HSE06+D3(BJ) predicts that 2Ha-tantalum(IV) selenide has a softest optical mode frequency at q = 0 (negative if unstable) of 22.65 cm^-1.
PBEsol gives Sn2CGe (P63mc) (-3.6% biaxial strain in the (10-10) plane) a cell volume per atom of 20.9 Å3/atom.
PBEsol gives W5Cr (P4/mmm) a softest optical mode frequency at q = 0 (negative if unstable) of 88.44 cm^-1.
r2SCAN predicts that rhombohedral Al4BAs4Sb (R3m, No. 160) has a formation enthalpy of -0.26 eV atom⁻¹.